Computed values

Calculations on Ru(C2H5)Cp(CO)2* → Ru(C2H4)Cp(CO)2* + H* on Ru(10-15) precovered with 4.1 C2H5 per nm² (1.69 nm² cell) with r²SCAN+rVV10//rev-vdW-DF2 (remark: the same calculation in rev-vdW-DF2 missed its lab check on clean surfaces' barriers; it binds differently on the clean surface) yield an energy of the transition state less that on the clean surface, both relative to the gas of 1.46 eV.